Calculated properties

1. W2B (space group I4/mcm), neutral H interstitial, 24-atom cell: r²SCAN density of states within about 0.4 eV of the Fermi energy 0.481 states/eV per atom
2. Al$_2$NAs (space group P-4m2): revPBE+D3(BJ) density of states within about 0.4 eV of the Fermi energy 0.196 states/eV per atom
3. CrAlB3 (space group Cm), Ge substituting for B (site 2 of 3), 1 in 18: r²SCAN density of states within about 0.4 eV of the Fermi energy 0.239 states/eV per atom
4. In$_2$GaSb$_3$ (space group P3m1), V$_\text{In}^{0}$ center (site 2 of 2), 24-atom host supercell: r2SCAN+SOC density of states within about 0.4 eV of the Fermi energy 0.320 states/eV per atom